[DFT-PBE] Pb7S6Se (C2/m) (remark: doubtful): mean electron effective mass = 0.15 electron masses
[r2SCAN+rVV10] 2H-MoTe2 (P63/mmc): hole mass (harmonic mean over directions) = 1.344 m_e